According to HSE06, Si_As in zinc-blende aluminum arsenide (q = -1) has a distance from Si to Al (the 4 nearest Al) of 2.40 Å and a stretching force constant between Si and Al (the 4 nearest Al) of 7.6 eV/Å².
At the r2SCAN level, Si_N in wurtzite aluminum nitride (q = -1) shows a distance from Si to Al (the 3 nearest Al) of 2.18 Å, a stretching force constant between Si and Al (the 3 nearest Al) of 15.5 eV/Å², a distance from Si to Al (the 4th nearest Al) of 2.23 Å and a stretching force constant between Si and Al (the 4th nearest Al) of 12.9 eV/Å².